First-principles data

| Crystal | Symmetry | Case | Method | Result |
|---|---|---|---|---|
| Cu2ZrP2 | #164 | under uniaxial strain of +1.5% in the [0001] direction | DFT (r2SCAN) | lowest optical-branch frequency at the BZ center (negative for an imaginary mode) 108.0 cm⁻¹ |
| AgCu6Si | #187 | - | DFT (r2SCAN) | electron-phonon resistivity at 300 K 7.8 uOhm cm |
| Cs3Li2I5 | #44 | - | MACE-MPA-0 (machine-learned potential) | ΔEf -1.54 eV per atom |
| CaAg2SiS4 | #23 | - | hybrid DFT (HSE06) | computed minimum direct band gap 2.043 eV |